Computed values

r2SCAN on HSE06 geometries predicts that a chromium-for-tin substitution in rutile tin(IV) oxide (charge 0, spin 1, about D2h symmetry, nucleus: Cr with 6 O at 1.93 to 1.96 Å, part of the defect and with the most spin) (remark: not checked against measurements) has a quadrupole coupling eQVzz/h of ⁵³Cr of 32.2 MHz.